Simulation summary

HgAt (I4/mmm) by r2SCAN+rVV10 -> crystal density 9.25 g/cm³, energy relative to the most stable decomposition products -22 meV atom⁻¹
KAg3S2 (P-3m1) by r²SCAN -> crystal density 4.31 g/cm³, energy relative to the most stable decomposition products 31 meV atom⁻¹, E_coh per atom 3.04 eV/atom
CrS2 (Pa-3) by PBE -> crystal density 4.10 g/cm³, energy relative to the most stable decomposition products 169 meV atom⁻¹, E_coh per atom 3.92 eV/atom, DOS at the Fermi level 0.13 per eV per atom
BeB2O4 (C2/c) by r2SCAN+rVV10 -> crystal density 2.46 g/cm³, E_coh per atom 6.68 eV/atom
PtRb2Te2 (Immm) by r2SCAN+rVV10 -> crystal density 6.01 g/cm³, energy relative to the most stable decomposition products -53 meV atom⁻¹, E_coh per atom 3.50 eV/atom
CaBrCl (Pmn21) by PBE -> crystal density 2.72 g/cm³, energy relative to the most stable decomposition products 15 meV atom⁻¹, E_coh per atom 3.82 eV/atom
SnTlTe2 (I-42m) by r²SCAN -> crystal density 6.87 g/cm³, energy relative to the most stable decomposition products 33 meV atom⁻¹, E_coh per atom 2.75 eV/atom
TaAgO3 (R-3) by PBEsol -> crystal density 8.39 g/cm³ [experimental value: TaAgO3 (perovskite type): density = 9.244 g/cm³ (X-ray cell volume)]